First-principles data

Formula & Space group & Method & Result \\
\hline
FePdAgAu & P4mm & DFT (r2SCAN) & average net Bader charge per Fe atom 0.71 e; average net Bader charge per Pd atom -0.40 e; average net Bader charge per Ag atom 0.12 e; average net Bader charge per Au atom -0.43 e \\
K2Cu2ZrTe4 & C222 & r²SCAN+rVV10 & average net Bader charge per K atom 0.81 e; average net Bader charge per Cu atom 0.12 e; average net Bader charge per Zr atom 1.64 e; average net Bader charge per Te atom -0.88 e \\
Hf2Nb4C3S3 & C2/c & DFT (r2SCAN) & average net Bader charge per Hf atom 1.91 e; average net Bader charge per Nb atom 1.51 e; average net Bader charge per C atom -1.98 e; average net Bader charge per S atom -1.30 e \\
La2Cu2O5 & P-1 & r²SCAN+U & average net Bader charge per La atom 2.12 e; average net Bader charge per Cu atom 1.13 e; average net Bader charge per O atom -1.30 e \\
Mg2Pd4BiSb & R-3m & DFT (r2SCAN) & average net Bader charge per Mg atom 1.61 e; average net Bader charge per Pd atom -0.85 e; average net Bader charge per Bi atom 0.05 e; average net Bader charge per Sb atom 0.12 e \\
Ba2NiRhSi2 & P-4m2 & r²SCAN+rVV10 & average net Bader charge per Ba atom 0.93 e; average net Bader charge per Ni atom -0.35 e; average net Bader charge per Rh atom -1.27 e; average net Bader charge per Si atom -0.11 e \\
Y3Ni7Ge4 & C2/m & DFT (r2SCAN) & average net Bader charge per Y atom 1.69 e; average net Bader charge per Ni atom -0.42 e; average net Bader charge per Ge atom -0.53 e \\
Cs2(SH)Cl & P4/nmm & r²SCAN+rVV10 & average net Bader charge per Cs atom 0.83 e; average net Bader charge per H atom -0.11 e; average net Bader charge per S atom -0.71 e; average net Bader charge per Cl atom -0.84 e \\
Ta5Mo3 & P2/m & DFT (r2SCAN) & average net Bader charge per Ta atom 0.35 e; average net Bader charge per Mo atom -0.58 e \\
Sc3Sb2Te & Immm & r²SCAN+rVV10 & average net Bader charge per Sc atom 1.57 e; average net Bader charge per Sb atom -1.67 e; average net Bader charge per Te atom -1.38 e \\
Ti6Ga2C & P-62m & DFT (r2SCAN) & average net Bader charge per Ti atom 0.93 e; average net Bader charge per Ga atom -1.70 e; average net Bader charge per C atom -2.16 e \\
SrCrSeO6 & C2 & DFT (r2SCAN) & average net Bader charge per Sr atom 1.72 e; average net Bader charge per Cr atom 2.06 e; average net Bader charge per Se atom 2.88 e; average net Bader charge per O atom -1.11 e \\
SrLa2RhO6 & P2_1/c & DFT (r2SCAN) & average net Bader charge per Sr atom 1.55 e; average net Bader charge per La atom 2.13 e; average net Bader charge per Rh atom 1.62 e; average net Bader charge per O atom -1.24 e \\
SrHf4Te8 & C2/m & r²SCAN+rVV10 & average net Bader charge per Sr atom 1.48 e; average net Bader charge per Hf atom 1.75 e; average net Bader charge per Te atom -1.06 e \\
V3Fe3Al2 & R3m & DFT (r2SCAN) & average net Bader charge per V atom 0.63 e; average net Bader charge per Fe atom -1.64 e; average net Bader charge per Al atom 1.51 e \\
Pt5SnP & P4/mmm & DFT (r2SCAN) & average net Bader charge per Pt atom -0.31 e; average net Bader charge per Sn atom 1.20 e; average net Bader charge per P atom 0.35 e \\